Calculated properties

We ran r2SCAN+rVV10 on Ge9C in R3m, No. 160 (+0.8% axial strain in the [0001] direction) and found that its cell volume per atom is 20.6 Å3/atom.
We ran HSE06 hybrid DFT on Sc2Mn3Fe in R-3m, No. 166 and found that its DOS near EF (about ±0.2 eV) is 0.738 states/eV per atom, its spin polarization around the Fermi energy is -36.46 % and its maximum site-projected spin moment is 4.106 μB.